Calculated properties

According to r2SCAN on HSE06 geometries, Al on Ga's site next to N on O's site in InGaZnO4 [P2/m] (Ga and Zn ordered in rows, charge +2, spin 1/2, on the O site with 2 Ga and 2 Zn at a mean 1.99 Å, about Cs symmetry, nucleus: Zn with 3 O at 1.97 to 1.98 Å and 1 N at 2.12 Å, 2.12 Å from the atom with the most spin, mean of 2 alike) has a quadrupole coupling eQVzz/h of ⁶⁷Zn of 17.2 MHz and a net spin on the atom (in its Voronoi cell) of 0.040 electrons.
At the HSE06 level, copper substituting for zinc adjacent to the hydrogen interstitial in zinc oxide (charge +1, spin 1/2, about Cs symmetry, nucleus: Zn with 4 O at 1.96 to 2.02 Å, 3.04 Å from the atom with the most spin, mean of 2 alike) shows a quadrupole coupling eQVzz/h of ⁶⁷Zn of 7.56 MHz, a field-gradient asymmetry η of 0.25, a net spin on the atom (in its Voronoi cell) of 0.000 electrons, a net s spin on the atom (in its PAW sphere) of -0.001 electrons, a net p spin on the atom (in its PAW sphere) of -0.001 electrons and a net d spin on the atom (in its PAW sphere) of 0.001 electrons.